DFT results

- pair of neutral Ga and Au atoms in vacuum, lowest electronic state found, spin-unrestricted: scalar-relativistic CCSD(T) (remark: unlike r2SCAN's) net number of unpaired electrons at 1.2 Å 0.00
- SiMe3Cl adsorbed on hydroxylated monoclinic HfO2(-111), with 2.3 terminal OH and 2.3 bridging OH per nm², coverage 0.76 per nm², intact: HSE06-D3//r2SCAN+rVV10 (remark: not checked against measurements; at best metastable, as a reacted form is lower in r2SCAN+rVV10) E_ads (negative for stable adsorption) -0.95 eV
- amorphous In-Ga-Zn-O (In:Ga:Zn = 10:1:1), O atom (neighbours Ga at 1.88 Å (which has 4 O), In at 2.14 Å (5 O), In at 2.19 Å (6 O), In at 2.28 Å (5 O); 2.76 Å from the defect) at interstitial H (charge -1; as H on metal; nearest metals In at 1.8 Å, In at 2.1 Å, In at 2.9 Å, In at 2.9 Å and In at 3.2 Å): DFT-r2SCAN (remark: such values missed their lab check; a learned potential made the glass; usually not the lowest form at this charge) ¹⁷O quadrupolar coupling constant C_Q 2.59 MHz, quadrupolar asymmetry parameter η_Q 0.84
- reaction of BCl₃ with SiH₄ to form BCl₂SiH₃ and HCl in the gas phase: transition-state theory with Eckart tunneling on r2SCAN-D4//ωB97X-D3(BJ) (remark: not checked against measurements) log₁₀ of the second-order rate constant (cm³ molecule⁻¹ s⁻¹) in the infinite-pressure limit at 100 °C -35.3, log₁₀ of the second-order rate constant (cm³ molecule⁻¹ s⁻¹) in the infinite-pressure limit at 200 °C -30.5, log₁₀ of the second-order rate constant (cm³ molecule⁻¹ s⁻¹) in the infinite-pressure limit at 300 °C -27.2, log₁₀ of the second-order rate constant (cm³ molecule⁻¹ s⁻¹) in the infinite-pressure limit at 400 °C -24.9
- SiH₂OC(CH₃)(CHC(CH₃)(O))* → acac* + SiH₂* on the Si-terminated NiSi₂(111) surface, acac: acetylacetonate: rev-vdW-DF2 stretched O-Si bond length in the TS geometry (bond breaking) 2.66 Å, ν‡ (magnitude of the imaginary frequency, fixed slab) 40 cm^-1, Bader charge on the adsorbate in the transition state (net) -0.54 e, ΔE_ZPE‡ for the forward reaction -0.06 eV
- amorphous Ga-Zn oxide (Ga:Zn = 5:1), O atom (bonded to 4 Ga; 3.13 Å from the defect) at interstitial H (charge +1; as a hydroxyl; nearest metals Ga at 2.5 Å, Zn at 2.6 Å, Ga at 2.8 Å, Ga at 3.4 Å and Zn at 3.5 Å): DFT-r2SCAN (remark: not checked against measurements; a learned potential made the glass; includes a lasting rearrangement of the glass; without the cell's charged background, about 0.2 eV higher per unit of positive charge; with the core hole its sign may differ) initial-state ΔBE(O 1s) vs. the O mean in the defect-free film 0.23 eV, initial-state O 1s core-level binding energy shift relative to the same atom in the defect-free structure 0.03 eV
- bare NiSi(010), in the setting Pnma, whose b is the shortest axis, C atom (in C4F6, which has no bond to the surface; bonded to F and 2 C; one of 2 alike) of reacted octafluorocyclobutane (split into C4F6 (with no bond to the surface) and 2 × F (on Si)), coverage 0.89 per nm²: r2SCAN on r2SCAN+rVV10 geometries (remark: the thin slab distorts; the surface is metastable, as it has a lower form; other products may be lower; a charge-transfer final state, so the main line may lie higher) final-state Bader charge of C, including the core-hole charge -0.42 e, adsorbate Bader electron gain in the core-hole state (overstates charge transfer) 0.76
- B3 aluminum phosphide, Sb_Al, charge +2, no free-carrier scattering, 1e20 defects/cm³: PBEsol (partly with r2SCAN force constants) + T-matrix and Boltzmann transport (remark: the same calculation in r2SCAN missed its lab check on dopants that give free carriers; the defect's scattering is probably a little low) mean defect-induced phonon scattering rate at 1 THz 0.70 ns⁻¹, mean defect-induced phonon scattering rate at 1.5 THz 5.8 ns⁻¹, mean defect-induced phonon scattering rate at 2 THz 44 ns⁻¹, mean defect-induced phonon scattering rate at 3 THz 120 ns⁻¹, mean defect-induced phonon scattering rate at 4 THz 89 ns⁻¹, mean defect-induced phonon scattering rate at 6 THz 50 ns⁻¹
- bond scission in NH₃* yielding NH₂* + H* on hexagonal MoSi₂(101̄1) terminated by Si atoms: r2SCAN+rVV10//rev-vdW-DF2 (remark: the same calculation in rev-vdW-DF2 missed its lab check) forward barrier E_a,fwd, referenced to the adsorbed reactant 0.93 eV, apparent activation energy relative to the gas-phase reactant -0.17 eV
- Co at the Ir/SiO₂ coincidence phase boundary, (111) plane of Ir against the O-terminated (0001) plane of α-quartz SiO₂, one solute atom per 0.83 nm², matched at 13:4 surface cells, rotated by 13.9°, SiO2 strained by -0.4% and -0.4%: RPBE (remark: not checked against measurements; an idealized interface, with no sites tried inside the SiO2; the partner has distorted) min E_seg vs. substitutional solute in bulk Ir (E_seg < 0: segregation favored) -0.28 eV
- an O vacancy in amorphous InGaZnO4 of low density (5.53 g/cm³), mean over samples: DD-PBE0 + transition-state theory with r2SCAN prefactors (remark: a learned potential made the glass; not checked against measurements) log10 D_eff [cm²/s] (T = 100 °C, E_F = CBM, trapping at q = 0) -32.2, log10 D_eff [cm²/s] (T = 200 °C, E_F = CBM, trapping at q = 0) -25.4, log10 D_eff [cm²/s] (T = 300 °C, E_F = CBM, trapping at q = 0) -21.0, log10 D_eff [cm²/s] (T = 400 °C, E_F = CBM, trapping at q = 0) -17.8
- ordered Hf₀.₅Zr₀.₅O₂ (P1̄), Na_Hf, an ordered alloy, with the pure elements as reservoirs: rev-vdW-DF2 with HSE06 band edges (remark: not checked against measurements) formation energy (E_F = E_g/2) 7.34 eV, equilibrium charge state for a mid-gap Fermi level -3 e
- bare W(110), MoCl5 adsorbed on a full inhibitor layer of (dimethylamino)trimethylsilane (bound by SiMe3(NMe2) → SiC5H14N* + ½ H2; 2.0 per nm²), 1.48 nm² cell: rev-vdW-DF2//r2SCAN+rVV10 (remark: not checked against measurements; its electronic state is in doubt; the inhibitors move aside, over an unknown barrier) molecular ΔE_ads (negative for binding) -5.29 eV
- R3m InGaZnO₄ with 25% of the Ga atoms replaced by Y (3.1×10²¹ cm⁻³), crystal with Ga and Zn in separate layers, periodic array of neutral dopants, at the undoped r2SCAN lattice, no spin-orbit coupling: TASK on r2SCAN geometries (remark: not checked against measurements) VBM shift upon doping, with host-core alignment 0.012 eV, spectral weight retained by the valence band edge 94 %, atom-projected weight of Y at the valence band edge E_V 0.6 %, conduction-band shift ΔE_c relative to the undoped crystal, aligned at the host cores 0.212 eV, unfolded spectral weight of the conduction band minimum 89 %, Y contribution to the conduction band minimum 2.6 %
- HfO₂ with the monoclinic P21/c structure, Sc acceptors on 6.25% of the cation sublattice, O-site vacancies (1.56%) providing charge compensation, clamped to the polar phase's (001) plane at +2% biaxial strain, in its own lowest orientation, one quasi-random Hf30Sc2O63 cell: r2SCAN+rVV10 Z*(Sc), mean 3.87 e, Z*(Hf), mean 5.11 e, Z*(O), mean -2.56 e
- tantalum nitride (TaN) (P6̄m2), O trapped at a vacancy of Ta, O next to 2 Ta and 4 N: DFT-r2SCAN O Bader charge -1.07 e, QTAIM atomic basin volume of O 9.4 Å^3